Calculated properties

[r²SCAN] samarium cobalt silicide SmCoSi2 (Cmcm): density of states at the Fermi level = 0.46 per eV per atom
[r²SCAN] Zr2Ti2C3 (C2/m): ε″ (interband, 3 eV) = 12, ε″ (interband, 5 eV) = 9.6